1. AlCu8 (space group P-31m), element: Al: r2SCAN specific surface energy of the easiest face in its most favourable termination 1.02 J/m², Φ (lowest-energy face, lowest-energy termination) 4.78 eV, top-view Al coverage of the most stable facet 34 %
2. BaLa3W8Si8C4 (space group P4/mmm): r2SCAN specific surface energy of the easiest face in its most favourable termination 0.39 J/m², Φ (lowest-energy face, lowest-energy termination) 2.29 eV
3. Nb2LaO6 (space group C2/m): r2SCAN specific surface energy of the easiest face in its most favourable termination 0.57 J/m², Φ (lowest-energy face, lowest-energy termination) 3.51 eV
4. AuCu4PdCsP2 (space group P4/mmm): r2SCAN specific surface energy of the easiest face in its most favourable termination 0.31 J/m², Φ (lowest-energy face, lowest-energy termination) 1.09 eV